DFT results

With HISS, we obtain for a missing nitrogen atom with 2 added fluorine atoms near the interface of Si3N4 with the polar faces of GaN (1.4 Å into the GaN from interface 1, the Ga face, (0001), of GaN against Si3N4) (remark: one site in one model; the defect moves or rebonds away from this site; not checked against measurements) an E_pass (vs. F2 molecules, EF at GaN midgap, exothermic if negative) of -7.70 eV and a passivation reaction energy (negative if exothermic) from 2 HF, releasing H2 (Fermi level at mid-gap of GaN) of -1.62 eV.